Relaxed structures from a DFT study of Mn substituting for Al at the coincidence interface of Al3Sc(111) with two sheets of graphene

They can include metastable forms and reference structures, such as a clean host or a free molecule. Learned potentials proposed many of the starting structures, and made any amorphous part.

A slab (Al54C64Sc18), relaxed in r2SCAN+rVV10 with the first 44 atoms held:
136
Lattice="8.6554 4.9972 0 -8.6554 4.9972 0 0 0 32.02" pbc="T T F"
C -2.894 2.493 9.842
C 4.319 4.992 9.841
C 5.761 4.992 9.842
C 3.598 6.241 9.842
C 6.482 6.241 9.841
C 4.319 7.49 9.841
C -0.731 1.244 9.855
C 2.155 1.244 9.861
C -0.009 2.493 9.859
C 1.433 2.492 9.864
C 4.319 2.493 9.859
C -5.058 3.742 9.855
C -2.173 3.742 9.856
C -0.73 3.742 9.86
C 2.155 3.742 9.866
C 3.598 3.743 9.855
C 6.482 3.743 9.856
C -7.221 4.992 9.864
C -4.337 4.992 9.866
C -2.894 4.992 9.867
C -0.01 4.992 9.865
C 1.433 4.992 9.867
C 8.646 4.992 9.866
C -5.059 6.242 9.864
C -2.172 6.242 9.865
C -0.73 6.241 9.863
C 2.155 6.242 9.856
C -2.894 7.49 9.86
C -0.009 7.489 9.865
C 1.434 7.49 9.86
C -0.731 8.739 9.867
C 2.155 8.739 9.859
Al -2.2 2.061 13.476
Al 0.738 2.064 13.467
Al -6.503 4.604 13.467
Al -0.728 4.604 13.467
Al 5.04 4.607 13.476
Al -5.082 7.057 13.467
Al -2.149 7.057 13.467
Al 0.686 7.061 13.467
Al 3.625 7.058 13.476
Sc -3.615 4.575 13.608
Sc 2.155 4.575 13.608
Sc 7.925 4.575 13.608
C -0.003 0.028 6.49
C -2.167 1.278 6.488
C 0.717 1.277 6.49
C 2.16 1.277 6.49
C -4.331 2.527 6.488
C -1.447 2.526 6.489
C -0.003 2.527 6.49
C 2.881 2.526 6.49
C 4.324 2.527 6.49
C -6.495 3.776 6.49
C -3.61 3.776 6.489
C -2.167 3.776 6.489
C 0.717 3.776 6.49
C 2.16 3.776 6.49
C 5.045 3.776 6.489
C 6.488 3.776 6.489
C -5.774 5.025 6.49
C -4.331 5.025 6.49
C -1.447 5.025 6.49
C -0.003 5.025 6.49
C 2.881 5.025 6.489
C 4.324 5.025 6.488
C 7.209 5.025 6.489
C -3.611 6.274 6.49
C -2.167 6.275 6.49
C 0.717 6.274 6.49
C 2.16 6.275 6.489
C 5.045 6.274 6.487
C -1.447 7.523 6.49
C -0.003 7.524 6.49
C 2.881 7.524 6.489
C 0.717 8.773 6.49
Al 0.732 0.431 15.908
Al -3.618 2.888 15.911
Al 2.152 2.887 15.91
Al -5.081 5.427 15.908
Al -2.153 5.428 15.909
Al 0.689 5.427 15.908
Al 3.617 5.428 15.909
Al 6.46 5.427 15.909
Al -0.733 7.885 15.91
Sc -0.732 2.916 15.972
Sc 5.037 2.916 15.972
Sc 2.152 7.913 15.972
Al -0.735 1.254 18.307
Sc 2.151 1.254 18.301
Al -5.062 3.753 18.309
Al -2.18 3.754 18.307
Al 0.709 3.753 18.308
Al 3.59 3.754 18.307
Al 6.479 3.753 18.309
Al -3.62 6.251 18.307
Sc -0.734 6.251 18.301
Al 2.151 6.251 18.307
Sc 5.036 6.251 18.301
Al 0.705 8.751 18.307
Al -2.179 2.091 20.669
Al 0.709 2.09 20.67
Al 3.591 2.091 20.669
Al -6.507 4.589 20.67
Sc -3.622 4.59 20.677
Al -0.736 4.589 20.67
Sc 2.149 4.59 20.677
Al 5.034 4.589 20.67
Sc 7.919 4.59 20.677
Al -2.176 7.087 20.67
Al 0.706 7.088 20.669
Al 3.594 7.087 20.67
Sc -0.738 2.928 23.008
Sc 5.032 2.928 23.008
Sc 2.147 7.925 23.008
Al 0.681 0.415 23.068
Al -3.623 2.957 23.067
Al 2.147 2.957 23.067
Al -5.044 5.413 23.068
Al -2.204 5.412 23.068
Al 0.726 5.413 23.068
Al 3.567 5.412 23.068
Al 6.496 5.413 23.068
Al -0.738 7.955 23.067
Sc 2.144 1.269 25.352
Sc -0.741 6.266 25.352
Sc 5.03 6.266 25.352
Al -0.74 1.243 25.52
Al -5.045 3.779 25.52
Al -2.206 3.779 25.52
Al 0.725 3.779 25.52
Al 3.564 3.779 25.52
Al 6.495 3.779 25.52
Al -3.625 6.24 25.52
Al 2.145 6.24 25.52
Al 0.679 8.777 25.52

A slab (Al53C64MnSc18, net moment 4 μB), relaxed in r2SCAN+rVV10 with the first 44 atoms held:
136
Lattice="8.6554 4.9972 0 -8.6554 4.9972 0 0 0 32.02" pbc="T T F"
C -2.894 2.493 9.842
C 4.319 4.992 9.841
C 5.761 4.992 9.842
C 3.598 6.241 9.842
C 6.482 6.241 9.841
C 4.319 7.49 9.841
C -0.731 1.244 9.855
C 2.155 1.244 9.86
C -0.009 2.493 9.859
C 1.433 2.492 9.864
C 4.319 2.493 9.859
C -5.058 3.741 9.855
C -2.172 3.741 9.856
C -0.73 3.742 9.86
C 2.155 3.742 9.866
C 3.598 3.743 9.855
C 6.482 3.743 9.856
C -7.221 4.992 9.864
C -4.337 4.991 9.866
C -2.893 4.991 9.867
C -0.01 4.992 9.865
C 1.433 4.992 9.867
C 8.646 4.992 9.866
C -5.058 6.242 9.864
C -2.172 6.242 9.865
C -0.73 6.241 9.863
C 2.155 6.242 9.856
C -2.894 7.49 9.86
C -0.008 7.489 9.865
C 1.434 7.49 9.86
C -0.73 8.739 9.867
C 2.155 8.739 9.859
Al -2.2 2.061 13.476
Al 0.738 2.064 13.467
Al -6.503 4.604 13.467
Al -0.728 4.604 13.467
Al 5.04 4.607 13.476
Al -5.081 7.057 13.467
Al -2.149 7.057 13.467
Al 0.686 7.061 13.467
Al 3.625 7.058 13.476
Sc -3.615 4.575 13.609
Sc 2.155 4.575 13.609
Sc 7.925 4.575 13.609
C -2.046 1.297 6.479
C 0.838 1.296 6.481
C -4.21 2.546 6.479
C -1.325 2.546 6.48
C 0.118 2.546 6.481
C 3.002 2.546 6.481
C -6.374 3.795 6.48
C -3.489 3.795 6.48
C -2.046 3.795 6.48
C 0.838 3.795 6.481
C 2.282 3.795 6.481
C 5.166 3.795 6.479
C -8.538 5.045 6.481
C -5.653 5.044 6.481
C -4.21 5.045 6.481
C -1.325 5.044 6.481
C 0.118 5.045 6.481
C 3.002 5.044 6.479
C 4.445 5.045 6.479
C 7.33 5.044 6.48
C -6.374 6.294 6.481
C -3.489 6.293 6.481
C -2.046 6.294 6.481
C 0.838 6.293 6.48
C 2.282 6.294 6.48
C 5.166 6.293 6.478
C -4.21 7.543 6.48
C -1.325 7.543 6.481
C 0.118 7.543 6.481
C 3.002 7.543 6.479
C -2.046 8.792 6.48
C 0.838 8.792 6.481
Al 0.731 0.431 15.91
Al -3.619 2.886 15.91
Al 2.152 2.888 15.912
Al -5.083 5.428 15.909
Al -2.152 5.43 15.908
Al 0.689 5.428 15.908
Al 3.615 5.427 15.911
Al 6.459 5.426 15.909
Al -0.733 7.887 15.912
Sc -0.733 2.916 15.971
Sc 5.036 2.916 15.975
Sc 2.151 7.915 15.975
Al -0.735 1.253 18.307
Sc 2.15 1.253 18.308
Al -5.066 3.754 18.31
Al -2.177 3.752 18.299
Al 0.71 3.754 18.308
Al 3.588 3.75 18.312
Al 6.481 3.756 18.306
Al 2.149 6.248 18.305
Al -3.623 6.254 18.309
Sc -0.737 6.253 18.302
Sc 5.033 6.251 18.303
Al 0.706 8.754 18.312
Sc -3.605 4.579 20.642
Al -2.18 2.089 20.67
Al 0.705 2.09 20.673
Al -6.488 4.606 20.716
Al -0.736 4.587 20.669
Sc 2.146 4.587 20.678
Al 5.031 4.587 20.663
Sc 7.919 4.591 20.677
Al -5.071 7.06 20.715
Al -2.182 7.086 20.67
Al 0.706 7.09 20.663
Al 3.589 7.091 20.67
Sc -0.747 2.931 23.009
Sc 5.05 2.963 23.011
Al -2.253 5.419 23.05
Sc 2.123 7.89 23.011
Al 0.721 0.419 23.075
Al 2.163 2.917 23.076
Al -3.654 2.995 23.051
Mn -5.069 5.427 23.09
Al 0.714 5.395 23.058
Al 3.559 5.41 23.058
Al 6.505 5.428 23.058
Al -0.742 7.957 23.056
Sc -0.753 6.268 25.334
Sc 5.018 6.267 25.334
Sc 2.112 1.281 25.434
Al -5.055 3.792 25.448
Al -3.645 6.233 25.447
Al -0.768 1.241 25.512
Al -2.216 3.781 25.498
Al 0.71 3.797 25.508
Al 3.551 3.787 25.519
Al 6.483 3.784 25.504
Al 2.131 6.241 25.506
Al 0.662 8.778 25.522

A slab (Al53C64MnSc18, net moment 4 μB), relaxed in r2SCAN+rVV10 with the first 44 atoms held:
136
Lattice="8.6554 4.9972 0 -8.6554 4.9972 0 0 0 32.02" pbc="T T F"
C -2.894 2.493 9.842
C 4.319 4.992 9.841
C 5.761 4.992 9.842
C 3.598 6.241 9.842
C 6.482 6.241 9.841
C 4.319 7.49 9.841
C -0.731 1.244 9.855
C 2.155 1.244 9.86
C -0.009 2.493 9.859
C 1.433 2.492 9.864
C 4.319 2.493 9.859
C -5.058 3.741 9.855
C -2.172 3.741 9.856
C -0.73 3.742 9.86
C 2.155 3.742 9.866
C 3.598 3.743 9.855
C 6.482 3.743 9.856
C -7.221 4.992 9.864
C -4.337 4.991 9.866
C -2.893 4.991 9.867
C -0.01 4.992 9.865
C 1.433 4.992 9.867
C 8.646 4.992 9.866
C -5.058 6.242 9.864
C -2.172 6.242 9.865
C -0.73 6.241 9.863
C 2.155 6.242 9.856
C -2.894 7.49 9.86
C -0.008 7.489 9.865
C 1.434 7.49 9.86
C -0.73 8.739 9.867
C 2.155 8.739 9.859
Al -2.2 2.061 13.476
Al 0.738 2.064 13.467
Al -6.503 4.604 13.467
Al -0.728 4.604 13.467
Al 5.04 4.607 13.476
Al -5.081 7.057 13.467
Al -2.149 7.057 13.467
Al 0.686 7.061 13.467
Al 3.625 7.058 13.476
Sc -3.615 4.575 13.609
Sc 2.155 4.575 13.609
Sc 7.925 4.575 13.609
C -2.028 1.27 6.478
C 0.857 1.269 6.48
C -4.192 2.519 6.478
C -1.307 2.519 6.479
C 0.136 2.519 6.48
C 3.02 2.519 6.48
C -6.356 3.768 6.479
C -3.471 3.768 6.479
C -2.028 3.768 6.479
C 0.856 3.768 6.48
C 2.3 3.768 6.48
C 5.184 3.768 6.479
C -8.519 5.018 6.48
C -5.635 5.017 6.48
C -4.192 5.017 6.48
C -1.307 5.017 6.48
C 0.136 5.018 6.48
C 3.02 5.017 6.479
C 4.464 5.018 6.478
C 7.348 5.017 6.479
C -6.356 6.267 6.48
C -3.471 6.267 6.48
C -2.028 6.267 6.48
C 0.856 6.266 6.479
C 2.3 6.267 6.479
C 5.184 6.266 6.478
C -4.192 7.516 6.48
C -1.307 7.516 6.48
C 0.136 7.516 6.48
C 3.02 7.516 6.479
C -2.028 8.765 6.479
C 0.857 8.765 6.48
Al 0.731 0.431 15.909
Al -3.618 2.888 15.91
Al 2.152 2.887 15.91
Al -5.082 5.427 15.909
Al -2.153 5.428 15.908
Al 0.688 5.427 15.908
Al 3.617 5.428 15.909
Al 6.459 5.428 15.909
Al -0.733 7.883 15.91
Sc -0.732 2.916 15.976
Sc 5.038 2.916 15.971
Sc 2.152 7.913 15.971
Al -0.736 1.254 18.308
Sc 2.149 1.254 18.302
Al -5.061 3.754 18.308
Al -2.18 3.754 18.311
Al 0.708 3.755 18.309
Al 3.59 3.754 18.306
Al 6.479 3.753 18.307
Al -3.62 6.25 18.307
Sc -0.735 6.249 18.302
Al 2.151 6.252 18.306
Sc 5.036 6.252 18.302
Al 0.706 8.752 18.305
Al -2.181 2.09 20.671
Al 0.71 2.089 20.671
Al 3.591 2.094 20.665
Al -6.509 4.587 20.666
Sc -3.623 4.591 20.682
Al -0.738 4.59 20.672
Sc 2.149 4.592 20.676
Al 5.034 4.588 20.667
Sc 7.918 4.587 20.676
Al -2.177 7.086 20.67
Al 0.706 7.088 20.666
Al 3.594 7.088 20.67
Sc -0.738 2.926 23.011
Sc 5.027 2.93 23.007
Sc 2.142 7.926 23.007
Al 0.681 0.413 23.064
Al -3.623 2.95 23.083
Al 2.148 2.958 23.064
Al -5.05 5.414 23.062
Al -2.198 5.413 23.084
Al 0.727 5.417 23.061
Al 3.566 5.414 23.061
Al 6.491 5.41 23.059
Al -0.741 7.953 23.062
Sc 2.152 1.26 25.352
Mn -2.201 3.773 25.431
Sc 5.019 6.236 25.365
Sc -0.723 6.285 25.366
Al -0.747 1.22 25.478
Al -5.033 3.76 25.499
Al 0.737 3.794 25.482
Al 3.56 3.759 25.521
Al 6.499 3.767 25.511
Al -3.608 6.234 25.501
Al 2.154 6.237 25.509
Al 0.691 8.784 25.523
